Relaxed structures from a DFT study of Au on Ga's site in Ga7AlAs8 (F-43m)

They can include metastable forms and reference structures, such as a clean host or a free molecule. Learned potentials proposed many of the starting structures, and made any amorphous part.

A periodic cell (Al4As32AuGa27, atomic moments summing to 1.3 μB), relaxed in r2SCAN:
64
Lattice="0 11.3396 0 -11.3396 0 0 0 0 11.3396" pbc="T T T"
Al -0.012 5.662 0.005
Ga -2.851 8.489 -0.001
Al -5.679 11.327 0.005
As -7.094 1.419 1.405
As -9.921 4.246 1.405
As -4.256 4.251 1.42
As -7.088 7.084 1.42
As -1.423 7.082 1.417
As -4.258 9.917 1.416
As -1.46 1.413 1.461
As -9.927 9.881 1.462
Ga -8.508 0.012 2.831
Ga -11.328 2.831 2.831
Ga -5.677 2.831 2.831
Ga -8.509 5.664 2.83
Ga -2.839 5.675 2.834
Ga -5.665 8.502 2.833
Ga -0.005 8.488 2.846
Ga -2.852 11.334 2.846
As -7.089 4.252 4.248
As -9.933 1.406 4.264
As -4.261 1.42 4.257
As -1.426 4.253 4.252
As -9.92 7.078 4.258
As -4.263 7.078 4.261
As -7.086 9.915 4.253
As -1.421 9.918 4.252
Ga -5.67 0.016 5.664
Ga -8.503 2.836 5.662
Ga -2.836 2.833 5.673
Ga -11.325 5.669 5.664
Al -5.677 5.663 5.673
Ga -8.507 8.505 5.672
Ga -2.836 8.503 5.662
Al -0.012 11.327 5.677
As -7.076 1.421 7.071
As -1.413 1.42 7.091
As -9.918 4.264 7.07
As -4.252 4.253 7.086
As -7.087 7.088 7.085
As -1.422 7.082 7.08
As -9.92 9.926 7.092
As -4.258 9.917 7.08
Ga -8.494 0.028 8.491
Ga -2.835 0.01 8.505
Ga -11.312 2.846 8.49
Ga -5.668 2.837 8.497
Ga -8.501 5.671 8.497
Ga -2.833 5.666 8.504
Ga -11.33 8.506 8.507
Ga -5.674 8.506 8.504
As -4.267 1.409 9.927
As -9.879 1.461 9.873
As -1.413 4.244 9.917
As -7.073 4.265 9.914
As -9.93 7.073 9.926
As -4.263 7.076 9.917
As -7.096 9.925 9.916
As -1.463 9.879 9.921
Au -11.309 0.031 11.305
Ga -8.494 2.845 11.305
Ga -2.833 2.827 11.327
Ga -5.67 5.67 11.324
Ga -8.513 8.507 11.327

A periodic cell (Al4As32AuGa27, charge +2), relaxed in r2SCAN:
64
Lattice="0 11.3396 0 -11.3396 0 0 0 0 11.3396" pbc="T T T"
Al -0.015 5.669 0.023
Ga -2.853 8.487 0.028
Al -5.671 11.325 0.023
As -7.091 1.42 1.413
As -9.92 4.249 1.413
As -4.253 4.251 1.434
As -7.089 7.087 1.434
As -1.423 7.085 1.436
As -4.255 9.917 1.436
As -1.462 1.397 1.475
As -9.943 9.878 1.475
Ga -8.502 0.043 2.841
Ga -11.296 2.838 2.841
Ga -5.674 2.837 2.837
Ga -8.502 5.665 2.838
Ga -2.837 5.678 2.843
Ga -5.662 8.503 2.843
Ga -0.017 8.486 2.87
Ga -2.854 11.323 2.87
As -9.931 1.408 4.283
As -4.259 1.427 4.265
As -7.087 4.252 4.256
As -1.428 4.252 4.259
As -9.913 7.08 4.265
As -4.263 7.077 4.27
As -7.088 9.912 4.259
As -1.426 9.915 4.27
Ga -5.669 0.034 5.674
Ga -8.494 2.846 5.672
Ga -2.83 2.837 5.681
Ga -11.306 5.671 5.674
Al -5.672 5.667 5.682
Ga -8.503 8.51 5.681
Ga -2.837 8.502 5.672
Al -0.014 11.326 5.683
As -7.075 1.43 7.082
As -1.405 1.423 7.098
As -9.91 4.265 7.082
As -4.249 4.252 7.094
As -7.088 7.091 7.094
As -1.427 7.083 7.094
As -9.917 9.935 7.098
As -4.257 9.913 7.094
Ga -8.485 0.028 8.493
Ga -2.831 0.042 8.507
Ga -5.663 2.846 8.502
Ga -11.312 2.855 8.493
Ga -8.494 5.677 8.503
Ga -2.83 5.665 8.512
Ga -11.298 8.509 8.507
Ga -5.675 8.51 8.512
As -9.892 1.448 9.897
As -4.272 1.407 9.939
As -1.403 4.248 9.926
As -7.077 4.262 9.919
As -9.933 7.068 9.939
As -4.257 7.083 9.922
As -7.092 9.937 9.926
As -1.463 9.877 9.944
Au -11.313 0.027 11.321
Ga -2.829 2.836 11.306
Ga -8.487 2.853 11.326
Ga -5.668 5.672 11.315
Ga -8.504 8.511 11.306

A periodic cell (Al4As32AuGa27, charge -2), relaxed in r2SCAN:
64
Lattice="0 11.3396 0 -11.3396 0 0 0 0 11.3396" pbc="T T T"
Ga -2.844 2.836 0.05
Al -0.015 5.667 0.01
Ga -8.518 8.508 0.048
Al -5.684 11.338 0.011
As -7.108 1.419 1.421
As -1.448 1.451 1.445
As -9.935 4.243 1.422
As -4.274 4.278 1.425
As -7.076 7.079 1.425
As -1.419 7.114 1.414
As -9.907 9.911 1.438
As -4.241 9.932 1.415
Ga -2.833 0.053 2.828
Ga -5.682 2.836 2.833
Ga -0.053 2.837 2.841
Ga -8.515 5.668 2.833
Ga -2.834 5.693 2.83
Ga -11.296 8.521 2.827
Ga -5.662 8.517 2.832
Ga -8.517 11.3 2.837
As -1.42 9.932 4.236
As -9.941 1.41 4.251
As -4.274 1.426 4.27
As -7.098 4.252 4.258
As -1.429 4.279 4.271
As -9.924 7.079 4.269
As -4.265 7.086 4.261
As -7.077 9.923 4.27
Ga -5.676 0.012 5.672
Ga -8.522 2.83 5.668
Ga -2.837 2.837 5.678
Ga -11.337 5.676 5.673
Al -5.684 5.668 5.678
Ga -8.514 8.513 5.679
Ga -2.835 8.517 5.658
Al -0.015 11.338 5.679
As -7.085 1.42 7.079
As -1.426 1.418 7.104
As -9.932 4.267 7.081
As -4.263 4.253 7.093
As -7.098 7.087 7.094
As -1.429 7.078 7.072
As -9.936 9.926 7.103
As -4.273 9.923 7.072
Ga -8.517 0.041 8.511
Ga -11.31 2.834 8.514
Ga -5.673 2.829 8.517
Ga -8.521 5.678 8.517
Ga -2.837 5.668 8.51
Ga -5.683 8.514 8.51
Ga -0.052 8.508 8.513
Ga -2.841 11.301 8.513
As -9.9 1.45 9.896
As -4.256 1.411 9.938
As -1.428 4.243 9.931
As -7.083 4.268 9.927
As -9.942 7.095 9.938
As -4.274 7.078 9.92
As -7.108 9.926 9.931
As -1.441 9.91 9.902
Au -11.334 0.039 11.329
Ga -8.517 2.835 11.303
Ga -5.677 5.677 11.335
Ga -2.832 8.522 11.291

A periodic cell (Al4As32AuGa27, charge -1, atomic moments summing to 0.6 μB), relaxed in r2SCAN:
64
Lattice="0 11.3396 0 -11.3396 0 0 0 0 11.3396" pbc="T T T"
Au -11.314 0.031 0.024
Ga -2.87 2.852 0.009
Ga -8.489 8.47 0.007
As -7.103 1.413 1.401
As -1.501 1.438 1.407
As -9.927 4.236 1.403
As -4.279 4.267 1.415
As -7.073 7.062 1.415
As -1.421 7.079 1.414
As -9.906 9.837 1.403
As -4.259 9.92 1.415
Ga -2.844 0.023 2.825
Ga -5.682 2.828 2.827
Ga -0.035 2.82 2.802
Ga -8.512 5.658 2.826
Ga -2.844 5.673 2.83
Ga -11.319 8.495 2.825
Ga -5.668 8.498 2.829
Ga -8.525 11.309 2.797
As -9.945 1.396 4.227
As -7.096 4.244 4.247
As -1.427 4.253 4.25
As -7.09 9.915 4.246
As -1.42 9.92 4.229
As -4.271 1.412 4.257
As -9.927 7.069 4.256
As -4.263 7.078 4.259
Ga -8.519 2.821 5.648
Ga -5.673 0.006 5.663
Ga -2.84 2.828 5.666
Ga -11.334 5.668 5.664
Al -5.681 5.659 5.669
Ga -8.512 8.5 5.665
Ga -2.831 8.508 5.655
Al -0.013 11.326 5.662
As -7.087 1.409 7.063
As -1.416 1.415 7.084
As -4.259 4.246 7.081
As -9.93 4.253 7.063
As -7.093 7.081 7.08
As -1.421 7.087 7.08
As -9.924 9.924 7.083
As -4.253 9.919 7.08
Ga -8.505 0.028 8.499
Ga -2.829 0.006 8.519
Ga -11.312 2.835 8.499
Ga -5.678 2.828 8.493
Ga -8.511 5.66 8.492
Ga -2.837 5.666 8.498
Ga -11.334 8.509 8.517
Ga -5.674 8.502 8.498
As -9.903 1.436 9.874
As -4.276 1.411 9.924
As -1.429 4.24 9.911
As -7.079 4.26 9.911
As -9.929 7.062 9.923
As -4.262 7.078 9.914
As -7.099 9.911 9.91
As -1.446 9.889 9.922
Ga -8.511 2.83 11.288
Ga -5.672 5.668 11.326
Al -0.017 5.651 11.336
Ga -2.843 8.496 11.333
Al -5.688 11.322 11.335

A periodic cell (Al4As32AuGa27, charge +1, atomic moments summing to 0.6 μB), relaxed in r2SCAN:
64
Lattice="0 11.3396 0 -11.3396 0 0 0 0 11.3396" pbc="T T T"
Al -0.02 5.657 0.001
Ga -2.866 8.474 0.011
Al -5.683 11.32 0.001
As -7.101 1.414 1.396
As -1.486 1.4 1.431
As -9.926 4.239 1.396
As -4.267 4.253 1.418
As -7.087 7.073 1.417
As -1.431 7.072 1.415
As -9.941 9.852 1.431
As -4.267 9.91 1.415
Ga -8.513 0.016 2.814
Ga -11.325 2.828 2.816
Ga -5.681 2.83 2.826
Ga -8.51 5.66 2.826
Ga -2.845 5.671 2.835
Ga -5.669 8.496 2.833
Ga -0.014 8.479 2.842
Ga -2.86 11.327 2.842
As -9.942 1.397 4.247
As -7.097 4.243 4.242
As -1.433 4.244 4.245
As -7.097 9.907 4.244
As -1.426 9.914 4.241
As -4.266 1.416 4.251
As -9.923 7.074 4.251
As -4.267 7.074 4.26
Ga -5.672 0.022 5.664
Ga -8.508 2.832 5.655
Ga -2.837 2.828 5.67
Ga -11.319 5.668 5.664
Al -5.681 5.66 5.667
Ga -8.512 8.504 5.67
Ga -2.835 8.505 5.657
Al -0.018 11.322 5.665
As -7.085 1.417 7.066
As -1.411 1.414 7.084
As -4.257 4.247 7.077
As -9.923 4.255 7.065
As -7.093 7.083 7.077
As -1.431 7.082 7.081
As -9.926 9.929 7.084
As -4.257 9.909 7.08
Ga -8.494 0.021 8.489
Ga -2.833 0.032 8.51
Ga -11.32 2.847 8.489
Ga -5.671 2.836 8.489
Ga -8.503 5.668 8.489
Ga -2.836 5.661 8.498
Ga -11.308 8.507 8.509
Ga -5.679 8.504 8.498
As -9.894 1.447 9.873
As -4.279 1.407 9.924
As -1.42 4.242 9.911
As -7.079 4.261 9.9
As -9.932 7.06 9.923
As -4.268 7.072 9.903
As -7.098 9.92 9.911
As -1.474 9.864 9.93
Au -11.319 0.02 11.304
Ga -8.493 2.848 11.3
Ga -2.849 2.841 11.317
Ga -5.674 5.666 11.315
Ga -8.499 8.491 11.316

A periodic cell (Al4As32AuGa27, atomic moments summing to 1.2 μB), relaxed in r2SCAN:
64
Lattice="0 11.3396 0 -11.3396 0 0 0 0 11.3396" pbc="T T T"
Ga -11.33 0.005 -0.001
Ga -2.829 8.503 0.002
Al -5.677 11.338 0.007
As -7.089 1.426 1.414
As -1.454 1.378 1.419
As -9.861 4.308 1.358
As -4.253 4.254 1.413
As -7.071 7.104 1.408
As -1.408 7.08 1.411
As -9.92 9.918 1.416
As -4.258 9.915 1.409
Ga -8.507 0.012 2.827
Ga -5.666 2.834 2.834
Au -11.291 2.874 2.793
Ga -8.488 5.682 2.802
Ga -2.829 5.671 2.828
Ga -5.662 8.507 2.818
Ga -0.002 8.504 2.833
Ga -2.847 11.325 2.831
As -7.09 4.255 4.241
As -9.918 7.082 4.241
As -9.925 1.365 4.306
As -4.253 1.413 4.254
As -1.453 4.246 4.291
As -4.26 7.084 4.26
As -7.082 9.92 4.253
As -1.421 9.918 4.25
Ga -5.667 0 5.668
Ga -8.505 2.842 5.658
Ga -2.849 2.836 5.683
Ga -11.329 5.669 5.664
Al -5.677 5.661 5.669
Ga -8.503 8.502 5.665
Ga -2.835 8.505 5.663
Al -0.013 11.317 5.69
As -7.082 1.414 7.089
As -1.42 1.418 7.088
As -9.921 4.251 7.089
As -4.258 4.259 7.093
As -7.084 7.088 7.082
As -1.42 7.093 7.089
As -9.914 9.918 7.089
As -4.25 9.922 7.088
Ga -8.503 0.001 8.506
Ga -2.834 0.007 8.503
Ga -0.003 2.834 8.504
Ga -5.662 2.851 8.501
Ga -8.499 5.679 8.502
Ga -2.83 5.668 8.505
Ga -11.313 8.508 8.5
Ga -5.667 8.506 8.5
As -9.917 1.425 9.925
As -4.261 1.407 9.923
As -7.071 4.258 9.904
As -1.409 4.257 9.926
As -9.921 7.094 9.912
As -4.248 7.089 9.92
As -7.083 9.924 9.918
As -1.42 9.919 9.915
Ga -2.83 2.84 11.335
Ga -8.488 2.864 11.326
Al -11.312 5.677 11.33
Ga -5.668 5.676 11.331
Ga -8.499 8.505 11.328

A periodic cell (Al4As32AuGa27, charge +2), relaxed in r2SCAN:
64
Lattice="0 11.3396 0 -11.3396 0 0 0 0 11.3396" pbc="T T T"
Al -5.676 0 0.005
Ga -2.826 8.503 0.001
As -7.089 1.432 1.413
As -1.46 1.376 1.434
As -4.263 4.25 1.417
As -9.883 4.285 1.378
As -7.075 7.099 1.405
As -1.401 7.082 1.411
As -9.92 9.91 1.419
As -4.253 9.917 1.407
Ga -8.502 0.018 2.801
Ga -5.667 2.83 2.839
Au -11.304 2.861 2.807
Ga -8.486 5.685 2.806
Ga -2.827 5.676 2.799
Ga -5.661 8.506 2.8
Ga -0.006 8.508 2.837
Ga -2.853 11.318 2.849
As -7.09 4.255 4.236
As -9.918 7.084 4.236
As -9.941 1.363 4.312
As -4.258 1.413 4.255
As -1.459 4.227 4.296
As -4.257 7.082 4.262
As -7.086 9.92 4.257
As -1.424 9.911 4.252
Ga -5.666 0.002 5.665
Ga -2.856 2.819 5.694
Ga -8.5 2.869 5.657
Ga -11.3 5.674 5.662
Al -5.675 5.663 5.666
Ga -8.501 8.504 5.665
Ga -2.835 8.505 5.662
Al -0.035 11.309 5.701
As -7.084 1.409 7.088
As -1.425 1.415 7.097
As -9.92 4.25 7.099
As -4.255 4.261 7.091
As -7.084 7.089 7.08
As -1.425 7.089 7.087
As -9.912 9.919 7.088
As -4.257 9.916 7.089
Ga -8.501 0.003 8.503
Ga -2.836 0.005 8.502
Ga -0.007 2.831 8.5
Ga -5.661 2.868 8.503
Ga -8.49 5.687 8.502
Ga -2.827 5.669 8.504
Ga -11.296 8.507 8.502
Ga -5.668 8.508 8.499
As -9.918 1.43 9.922
As -4.259 1.404 9.924
As -7.073 4.262 9.908
As -1.403 4.256 9.923
As -9.914 7.093 9.914
As -4.247 7.088 9.919
As -7.085 9.926 9.917
As -1.426 9.92 9.918
Ga -11.301 0.007 11.335
Ga -8.485 2.861 11.32
Ga -2.831 2.869 11.327
Al -11.311 5.681 11.324
Ga -5.666 5.683 11.326
Ga -8.491 8.507 11.321

A periodic cell (Al4As32AuGa27, charge -2), relaxed in r2SCAN:
64
Lattice="0 11.3396 0 -11.3396 0 0 0 0 11.3396" pbc="T T T"
Ga -8.5 2.859 0
Al -11.311 5.646 0.007
Ga -5.664 5.652 0.001
As -7.09 1.402 1.413
As -1.423 1.4 1.393
As -4.232 4.24 1.414
As -9.864 4.291 1.364
As -7.067 7.091 1.415
As -1.414 7.065 1.417
As -9.917 9.928 1.41
As -4.258 9.903 1.402
Ga -2.816 0.004 2.772
Ga -5.665 2.827 2.827
Au -11.285 2.862 2.796
Ga -8.499 5.658 2.791
Ga -11.332 8.498 2.826
Ga -5.655 8.5 2.819
Ga -8.505 0 2.876
Ga -2.83 5.661 2.882
As -4.225 1.415 4.239
As -7.092 4.242 4.248
As -9.921 7.064 4.247
As -7.061 9.903 4.244
As -1.411 9.93 4.238
As -9.895 1.379 4.278
As -1.422 4.265 4.257
As -4.272 7.09 4.258
Ga -2.818 2.884 5.649
Al -11.301 0 5.651
Ga -5.653 0.003 5.652
Ga -8.502 2.777 5.656
Al -5.677 5.654 5.667
Ga -0.046 5.66 5.662
Ga -8.503 8.497 5.655
Ga -2.825 8.504 5.652
As -7.058 1.41 7.094
As -1.409 1.418 7.059
As -9.919 4.241 7.066
As -4.259 4.252 7.092
As -7.089 7.077 7.083
As -1.414 7.102 7.097
As -9.917 9.91 7.084
As -4.244 9.919 7.076
Ga -8.502 -0.001 8.497
Ga -2.822 0.004 8.487
Ga -11.333 2.828 8.498
Ga -5.656 2.836 8.498
Ga -8.509 5.655 8.501
Ga -2.825 5.661 8.502
Ga -11.316 8.5 8.498
Ga -5.664 8.499 8.496
As -9.92 1.405 9.93
As -4.269 1.396 9.903
As -7.071 4.239 9.905
As -1.416 4.239 9.927
As -9.932 7.076 9.916
As -4.25 7.076 9.921
As -7.09 9.91 9.917
As -1.414 9.901 9.895
Ga -2.829 2.773 11.332
Ga -8.509 8.491 11.337
Ga -2.823 8.494 11.336
Al -5.676 11.326 11.337
Ga -0.046 11.335 11.338

A periodic cell (Al4As32AuGa27, charge -1, atomic moments summing to 0.6 μB), relaxed in r2SCAN:
64
Lattice="0 11.3396 0 -11.3396 0 0 0 0 11.3396" pbc="T T T"
Ga -11.332 0.016 0.022
Al -5.673 -0.001 0.007
Ga -2.832 2.838 0.007
Ga -8.491 2.868 0
Al -11.314 5.669 0.006
Ga -2.826 8.507 0.002
As -7.09 1.415 1.414
As -1.451 1.404 1.422
As -9.872 4.298 1.359
As -4.258 4.264 1.418
As -7.074 7.102 1.411
As -1.418 7.08 1.416
As -9.908 9.923 1.424
As -4.254 9.918 1.412
Ga -5.671 2.833 2.831
Au -11.287 2.874 2.828
Ga -8.497 5.671 2.796
Ga -5.66 8.505 2.825
Ga -0.001 8.505 2.83
Ga -2.838 11.336 2.828
Ga -2.856 5.696 2.86
Ga -8.478 11.329 2.868
As -7.094 4.252 4.245
As -1.484 4.267 4.237
As -9.92 7.078 4.242
As -9.9 1.344 4.261
As -4.25 1.419 4.257
As -4.28 7.101 4.265
As -7.06 9.901 4.254
As -1.414 9.925 4.255
Ga -8.508 2.797 5.639
Ga -0.02 5.653 5.64
Ga -2.838 2.867 5.665
Al -5.681 5.662 5.672
Ga -8.504 8.503 5.665
Ga -2.835 8.507 5.663
Al -11.314 11.335 5.666
Ga -5.663 11.338 5.67
As -7.075 1.415 7.093
As -1.413 1.421 7.067
As -9.923 4.241 7.061
As -4.261 4.259 7.096
As -7.09 7.085 7.086
As -1.415 7.092 7.086
As -9.92 9.915 7.092
As -4.242 9.927 7.092
Ga -8.505 0.002 8.504
Ga -2.823 0.017 8.502
Ga -5.66 2.847 8.503
Ga 0 2.835 8.496
Ga -8.512 5.666 8.496
Ga -2.829 5.668 8.504
Ga -11.316 8.506 8.504
Ga -5.667 8.507 8.501
As -9.917 1.426 9.928
As -4.259 1.413 9.922
As -7.076 4.253 9.902
As -1.409 4.256 9.927
As -9.929 7.086 9.915
As -4.248 7.089 9.921
As -7.085 9.924 9.921
As -1.411 9.927 9.92
Ga -5.673 5.672 11.332
Ga -8.505 8.501 11.331

A periodic cell (Al4As32AuGa27, charge +1, atomic moments summing to 0.6 μB), relaxed in r2SCAN:
64
Lattice="0 11.3396 0 -11.3396 0 0 0 0 11.3396" pbc="T T T"
Ga -11.303 0.011 0.008
Al -5.672 0.002 0.007
Ga -2.827 2.866 0.003
Ga -2.825 8.505 0.002
As -7.088 1.423 1.414
As -1.466 1.372 1.432
As -9.872 4.294 1.369
As -4.264 4.26 1.415
As -7.071 7.105 1.405
As -1.41 7.081 1.412
As -9.915 9.91 1.417
As -4.255 9.915 1.406
Ga -8.49 0 2.823
Ga -5.666 2.832 2.834
Au -11.303 2.866 2.8
Ga -8.482 5.687 2.805
Ga -2.84 5.688 2.823
Ga -5.66 8.507 2.817
Ga -0.005 8.506 2.833
Ga -2.856 11.317 2.851
As -7.089 4.255 4.237
As -9.918 7.083 4.236
As -9.931 1.346 4.282
As -4.263 1.411 4.256
As -1.477 4.239 4.27
As -4.265 7.09 4.263
As -7.078 9.914 4.257
As -1.422 9.911 4.252
Ga -8.503 2.85 5.647
Ga -2.853 2.83 5.684
Ga -11.316 5.669 5.655
Al -5.674 5.664 5.671
Ga -8.501 8.504 5.668
Ga -2.837 8.507 5.667
Ga -5.666 11.337 5.674
Al -0.019 11.315 5.689
As -7.088 1.41 7.084
As -1.418 1.422 7.086
As -9.925 4.244 7.082
As -4.255 4.259 7.092
As -7.087 7.085 7.082
As -1.424 7.087 7.083
As -9.914 9.921 7.087
As -4.25 9.921 7.096
Ga -8.502 0.003 8.508
Ga -2.827 0.014 8.503
Ga -0.004 2.834 8.504
Ga -5.66 2.862 8.501
Ga -8.498 5.679 8.5
Ga -2.826 5.668 8.507
Ga -11.3 8.509 8.501
Ga -5.668 8.507 8.502
As -9.916 1.431 9.924
As -4.256 1.408 9.924
As -7.074 4.258 9.903
As -1.403 4.258 9.926
As -9.921 7.09 9.912
As -4.247 7.089 9.917
As -7.082 9.926 9.918
As -1.422 9.923 9.918
Ga -8.482 2.863 11.331
Al -11.312 5.681 11.336
Ga -5.67 5.683 11.327
Ga -8.493 8.504 11.323

A periodic cell (Al8As64AuGa55, atomic moments summing to 1.3 μB), relaxed in r2SCAN:
128
Lattice="-11.3396 0 11.3396 0 11.3396 11.3396 -11.3396 11.3396 0" pbc="T T T"
Ga -8.499 8.522 0.027
As -1.438 1.433 1.427
As -4.254 4.25 1.415
As -7.078 7.08 1.42
As -9.85 9.933 1.493
Ga -8.501 5.666 2.834
Ga -11.31 8.517 2.844
Ga -11.33 14.16 2.831
Ga -8.461 11.326 2.876
As -4.244 7.079 4.247
As -4.252 1.423 4.256
As -1.415 4.248 4.255
As -7.079 4.254 4.254
As -9.914 7.078 4.261
As -12.747 9.927 4.255
As -7.057 9.912 4.279
As -9.913 12.755 4.257
Ga -11.338 5.67 5.669
Al -5.666 5.674 5.668
Ga -14.17 8.506 5.666
Ga -8.501 8.502 5.676
Al -11.337 11.348 5.67
Ga -14.172 14.175 5.677
As -7.079 1.424 7.081
As -9.918 4.253 7.079
As -4.253 4.257 7.083
As -12.757 7.086 7.085
As -7.086 7.08 7.09
As -1.418 7.083 7.083
As -15.59 9.922 7.088
As -9.925 9.924 7.082
As -4.275 9.912 7.06
As -12.754 12.758 7.089
As -7.089 12.759 7.088
As -9.923 15.598 7.095
Ga -8.504 5.666 8.505
Ga -17.014 8.507 8.509
Ga -11.335 8.503 8.502
Ga -5.672 8.503 8.504
Ga -14.173 11.343 8.504
Ga -8.504 11.334 8.504
Ga -16.999 14.175 8.503
Ga -11.343 14.178 8.509
Ga -14.171 17.006 8.504
Ga -8.514 17.03 8.514
As -1.483 9.953 9.846
As -9.91 1.435 9.887
As -7.081 4.248 9.919
As -12.753 4.25 9.92
As -15.591 7.087 9.918
As -9.92 7.085 9.922
As -4.252 7.084 9.915
As -18.424 9.929 9.928
As -12.755 9.923 9.92
As -7.082 9.924 9.926
As -15.587 12.759 9.922
As -9.921 12.758 9.921
As -4.26 12.76 9.911
As -12.749 15.603 9.928
As -7.095 15.6 9.922
As -9.93 18.461 9.932
Ga -17.006 5.67 11.336
Al -11.339 5.668 11.335
Ga -14.174 8.505 11.339
Ga -8.5 8.503 11.337
Ga -2.83 8.527 11.323
Ga -11.338 11.341 11.338
Al -5.668 11.349 11.335
Al -17.009 11.35 11.337
Ga -19.847 14.159 11.345
Ga -14.169 14.18 11.335
Ga -8.508 14.179 11.343
Ga -2.833 14.165 11.33
Ga -17.007 17.01 11.341
Al -11.339 17.032 11.338
Au -11.321 22.588 11.345
As -9.924 4.249 12.749
As -15.594 9.926 12.748
As -4.254 9.929 12.748
As -9.927 15.604 12.748
As -12.743 18.462 12.748
As -12.754 7.086 12.753
As -7.084 7.084 12.757
As -9.919 9.922 12.754
As -18.421 12.756 12.762
As -12.756 12.76 12.755
As -7.087 12.758 12.754
As -15.583 15.601 12.754
Ga -14.168 5.664 14.169
Ga -17 8.503 14.173
Ga -11.338 8.504 14.173
Ga -5.663 8.505 14.169
Ga -14.174 11.337 14.171
Ga -8.502 11.341 14.172
Ga -17.007 14.181 14.171
Ga -11.334 14.181 14.169
Ga -5.672 14.173 14.172
Ga -19.844 17 14.171
Ga -14.163 17.032 14.162
Ga -14.173 22.664 14.176
As -9.918 7.084 15.588
As -12.751 9.925 15.59
As -7.084 9.92 15.589
As -15.591 12.761 15.586
As -9.92 12.759 15.586
As -18.421 15.598 15.593
As -12.755 15.602 15.581
As -15.589 18.431 15.588
Ga -14.17 8.503 17.002
Ga -8.506 8.503 17.008
Ga -17.007 11.343 17.008
Al -11.34 11.35 17.003
Ga -19.843 14.181 17.011
Ga -14.176 14.184 17
Ga -8.501 14.175 17.001
Ga -22.672 17.009 17.007
Al -17.01 17.019 17.007
Ga -17.006 22.666 17.007
As -9.926 9.928 18.414
As -12.766 12.762 18.411
As -15.597 15.6 18.418
As -18.428 18.432 18.427
Ga -11.353 8.527 19.841
Ga -14.215 11.338 19.796
Ga -17.013 14.183 19.841
Ga -11.345 14.169 19.833
Ga -14.173 17.003 19.843
Ga -19.84 22.663 19.835

A periodic cell (Al8As64AuGa55, charge +2), relaxed in r2SCAN:
128
Lattice="-11.3396 0 11.3396 0 11.3396 11.3396 -11.3396 11.3396 0" pbc="T T T"
As -1.453 1.406 1.446
As -4.248 4.25 1.412
As -7.079 7.099 1.423
As -9.839 9.991 1.498
Ga -8.501 5.671 2.828
Ga -11.322 8.531 2.846
Ga -11.307 14.141 2.834
As -1.411 4.248 4.248
As -4.237 7.078 4.24
As -4.259 1.441 4.262
As -7.079 4.264 4.251
As -9.904 7.095 4.257
As -12.748 9.932 4.27
As -7.042 9.907 4.289
As -9.9 12.759 4.272
Al -5.662 5.677 5.664
Ga -14.171 8.494 5.675
Ga -8.498 8.505 5.684
Al -11.332 11.352 5.68
Ga -14.165 14.176 5.682
As -4.284 9.91 7.045
As -7.071 1.439 7.073
As -9.917 4.252 7.082
As -4.248 4.267 7.083
As -12.753 7.086 7.091
As -7.086 7.076 7.092
As -1.419 7.101 7.082
As -15.584 9.926 7.089
As -9.921 9.928 7.086
As -12.75 12.765 7.092
As -7.087 12.764 7.088
As -9.922 15.608 7.099
Ga -8.51 5.663 8.512
Ga -11.333 8.506 8.503
Ga -5.679 8.508 8.503
Ga -14.167 11.345 8.505
Ga -8.503 11.338 8.504
Ga -16.99 14.174 8.506
Ga -11.339 14.18 8.511
Ga -14.164 17.011 8.507
As -1.492 10.004 9.829
As -9.888 1.409 9.868
As -12.748 4.242 9.921
As -7.083 4.248 9.918
As -15.582 7.087 9.919
As -9.919 7.088 9.922
As -4.246 7.103 9.908
As -18.404 9.934 9.923
As -12.751 9.927 9.919
As -7.084 9.928 9.922
As -15.578 12.766 9.921
As -9.918 12.763 9.92
As -4.272 12.765 9.901
As -12.746 15.609 9.927
As -7.097 15.609 9.923
As -9.932 18.475 9.935
Al -11.336 5.666 11.332
Ga -19.835 8.537 11.344
Ga -14.168 8.507 11.337
Ga -8.502 8.506 11.334
Ga -2.83 8.541 11.346
Ga -11.335 11.342 11.336
Al -16.993 11.354 11.337
Al -5.678 11.353 11.331
Ga -2.832 14.144 11.312
Ga -14.162 14.182 11.335
Ga -8.509 14.182 11.34
Al -11.337 17.031 11.337
Au -11.327 22.616 11.339
Ga -19.84 14.139 11.365
Ga -17.003 17.013 11.354
As -9.925 4.243 12.745
As -12.748 7.088 12.748
As -15.585 9.931 12.746
As -9.924 15.611 12.747
As -12.735 18.479 12.744
As -7.089 7.087 12.754
As -9.917 9.927 12.752
As -4.268 9.937 12.751
As -18.402 12.759 12.771
As -12.751 12.764 12.752
As -7.089 12.764 12.751
As -15.575 15.609 12.752
Ga -14.156 5.661 14.157
Ga -16.987 8.509 14.167
Ga -11.336 8.506 14.167
Ga -19.769 11.339 14.244
Ga -14.169 11.34 14.167
Ga -8.503 11.345 14.168
Ga -16.996 14.192 14.179
Ga -11.333 14.184 14.163
Ga -5.676 14.175 14.166
Ga -19.84 16.994 14.171
Ga -14.161 17.039 14.163
Ga -17.01 19.834 14.173
Ga -14.2 22.636 14.208
As -9.917 7.086 15.578
As -12.748 9.93 15.583
As -7.085 9.926 15.583
As -15.586 12.765 15.583
As -9.919 12.767 15.579
As -18.418 15.603 15.594
As -12.751 15.612 15.575
As -15.587 18.437 15.588
Ga -14.165 8.509 16.99
Ga -17.005 11.355 17.005
Al -11.34 11.356 16.989
Ga -19.832 14.193 17.02
Ga -14.183 14.197 16.988
Ga -8.503 14.175 16.993
Ga -22.659 17.012 17.007
Al -17.007 17.021 17.006
Ga -11.344 17.013 17.005
Ga -19.837 19.831 16.996
Ga -17.004 22.651 17.006
As -9.919 9.934 18.394
As -12.773 12.768 18.392
As -15.596 15.606 18.416
As -18.426 18.437 18.425
Ga -11.328 8.541 19.837
Ga -14.242 11.356 19.766
Ga -11.359 14.149 19.828
Ga -17.02 14.195 19.832
Ga -14.171 16.997 19.841
Ga -17 19.834 19.841
Ga -19.809 22.632 19.808
Ga -19.85 17.036 19.851
Ga -17.006 17.013 22.663
